Within r²SCAN, missing O atom near the interface of amorphous HfO2 with amorphous Al2O3 (0.9 Å deep in the a-Al2O3 layer measured from interface 1, bonded to 2 Al and 1 Hf) (remark: one site in one model; a metastable level in HSE06; a lower structure may be missing; the same calculation in HSE06 missed its lab check) is found to have an Et − Ev (+2/+1), a-HfO2 of 3.09 eV.
Al_Hf near the a-HfO2/a-SiO2 interface (z = 0.2 Å into a-HfO2 (z = 0 at interface 2), bonding neighbors: 7 O) was studied in TASK (remark: one site in one model; the glass itself may hold the carrier; not converged with the cell's size; the same calculation in HSE06 missed its lab check), where its Et − Ev (0/-1), a-HfO2 equals 0.11 eV.